DFT results

According to GGA-PBEsol, the Au₅FePd₆(0 1 0) surface in Cmmm, orthorhombic (6.0 Å film) has a spin polarisation of the electronic states near the Fermi level of -27.74 % and a maximum local spin moment of 3.433 μB.
At the r²SCAN level, Mg₈MnNi₁₅ in R-3m, rhombohedral (remark: doubtful) shows a spin polarisation of the electronic states near the Fermi level of -3.43 %.
At the GGA-PBEsol level, a film with its surfaces parallel to the (001) planes of Al₂GeMn (about 8 Å thick (on the ordered crystal's own axes)) (remark: doubtful) shows a spin polarisation of the electronic states near the Fermi level of -36.64 %.
At the r²SCAN level, Cr replacing Ru in F₆PdRu in R-3, rhombohedral (1 in 4) shows a spin polarisation of the electronic states near the Fermi level of -30.64 % and a maximum local spin moment of 2.254 μB.
According to GGA-PBEsol, Co₄FeGa₃ in P4/mmm, tetragonal (remark: doubtful) has a spin polarisation of the electronic states near the Fermi level of -10.48 %.
According to GGA-PBEsol, PrCoGe in P4/nmm (remark: doubtful: the cells may be in different spin or electronic states, so their differences needn't come from the stated change) has a spin polarisation of the electronic states near the Fermi level of 81.24 %.
At the GGA-PBEsol level, a (100) film of YZrAs (about 8 Å thick (on the ordered crystal's own axes), with Dy for the outermost Y) shows a spin polarisation of the electronic states near the Fermi level of -45.11 % and a maximum local spin moment of 4.636 μB.
According to GGA-PBEsol, Ir replacing Pd in half-Heusler ErPdSb (1 in 8) has a spin polarisation of the electronic states near the Fermi level of -79.50 %, a total magnetization of the cell of 22.23 μB and a maximum local spin moment of 2.655 μB.